Computed values

monoclinic HfO2 (P21/c), Zr on Hf's site next to interstitial Cu, charge 0, spin 1/2, about C1 symmetry, nucleus: Hf with 7 O at 2.04 to 2.25 Å, 3.41 Å from the atom with the most spin by PBEsol on HSE06 geometries (remark: this charge is never the stable one) => Voronoi spin population of the atom 0.015 electrons